rev-vdW-DF2 predicts that the reaction Al(Cp)* → Al* + (Cp)* on Al-terminated θ-CuAl2(001) (remark: this method puts whole depositions too far uphill) has a surface reaction energy ΔE, each adsorbate in its own cell of -0.37 eV.